DFT results

According to DFT-LDA, Ag2ZnCl4 [I-42m] (remark: doubtful: it relaxed to a cell whose proportions differ from the given one's by over 8%) has a volume of 23.5 Å3/atom.